Computed values

PBEsol predicts that rhombohedral K1 O2 Rh1 in R3m has an E_form of -1.10 eV per atom.
HSE06 predicts that tetragonal Ag2 Al1 Ca1 S4 in I-42m (remark: doubtful: it includes the strain energy of another functional's geometry) has an E_form of -0.95 eV per atom.
r2SCAN predicts that orthorhombic Au1 Nb1 in Cmme has an E_form of -0.15 eV per atom.
PET-MAD-S 1.6 (machine-learned potential) gives tetragonal Cd2 Cu1 In1 S4 in I-42m an E_form of -0.74 eV per atom.
HSE06 predicts that tetragonal Nb1 Ni4 V3 in I4mm has an E_form of -0.10 eV per atom.
r2SCAN gives rhombohedral Ag3 K1 Rb2 Sb2 in R-3m an E_form of -0.40 eV per atom.
MACE-MPA-0+D3(BJ) (machine-learned potential) predicts that orthorhombic Br1 In1 S1 in Pmn21 has an E_form of -0.86 eV per atom.
HSE06 gives orthorhombic Fe3 Ga2 In1 Ir3 Ti3 in Imm2 an E_form of -0.49 eV per atom.